Rb18Ti4O17 [P-1] was studied in r2SCAN, where its shear modulus G equals 11 GPa and its Young modulus equals 29 GPa.
Re4Ru12Si16H [R3] (treated as non-magnetic) was studied in r2SCAN, where its theoretical density equals 9.42 g/cm^3, its energy of cohesion equals 6.06 eV atom⁻¹ and its total density of states (TDOS) at E_F equals 0.38 per eV per atom.
Within HSEsol, Mg26GeSe27 [F-43m] is found to have a cell volume per atom of 26.1 Å³ per atom.
The (011) surface of La23RuO26(O2)11 [Pm] was studied in r2SCAN (remark: perhaps lowered by a distortion), where its surface formation energy equals 0.79 J/m².
Sr3Bi2Si3S12(110) surface [Ia-3d] was studied in r2SCAN+rVV10, where its valence band maximum below the vacuum level equals 5.32 eV.
K2PdSb2 [Cmcm] was studied in r2SCAN+rVV10, where its cell volume per atom equals 33.9 Å³ per atom.
Within r2SCAN, the (001) surface of TiMo2Au [P4/nmm] is found to have a ΔE_ads of undissociated H2O at the r²SCAN level of -0.31 eV.
Zr7TiNi8CAs7 [Pm] was studied in PBEsol, where its enthalpy of formation equals -0.86 eV atom⁻¹.
ZrCoAs [Pnma] was studied in r2SCAN, where its compression modulus equals 168 GPa.
Within r2SCAN, Na3MnO4 [Pmn2_1] is found to have a theoretical density of 2.70 g/cm^3, a formation energy with respect to competing phases of -51 meV per atom and an energy of cohesion of 4.08 eV atom⁻¹.
Within r2SCAN, calcium orthovanadate [C2/m] is found to have a net magnetization of 0.00 Bohr magnetons per atom.
Ho2SeS2 [C2/c] was studied in r2SCAN+rVV10 (remark: 4f moments left out), where its net magnetization equals 0.00 Bohr magnetons per atom.